With r2SCANh, we obtain for BiSc15Mo8O48 (No. 42) a theoretical electronic band gap Eg with SOC included of 2.39 eV, a calculated density of 4.74 g/cm³ and a decomposition energy ΔEd (compound minus competing phases) of 69 meV per atom.